formula & theory & remark & ΔE for moving the solute from its most stable bulk Ir site to the segregation site (negative = downhill) [eV] \\
\hline
Sb diffusion along the Σ5(210)[001] STGB in fcc Ir & RPBE & the same calculation in r2SCAN missed its lab check & -1.17 \\